## dried amorphous SiO2, with strained, exposed Si and 1.4 free OH per nm², reaction O-H* + InMe3 → O-InMe2* + CH4 (first ligand exchange), 1.45 nm² cell
HSE06-D3(BJ)//r²SCAN+rVV10 results
remark: one patch of a glass that a learned potential made
computed energy gap of the unreacted thin slab including surface states: 6.89 eV
vacuum-referenced highest occupied level of the unreacted slab: -8.95 eV
energy of the slab's lowest unoccupied state relative to the vacuum level before reaction: -2.05 eV
computed thin-slab band gap with surface states for the activated complex: 5.04 eV
computed final-state band gap E_g of the thin slab (with surface states, without any gas-phase product): 5.40 eV
top of the slab's occupied states referenced to vacuum after the step once any gaseous product has left: -7.36 eV

## bare GaN(10-10), etch step *NH2 + *NH → *N + NH3(g) (NH3 forming from NH2 and a neighbouring NH; once the site has reacted with 3 HBr), 0.99 nm² cell
r²SCAN+rVV10 results
computed electronic band gap of the thin slab in the transition structure, with surface states included: 1.91 eV
computed electronic gap of the thin product slab (surface states included, no gas-phase products present): 1.75 eV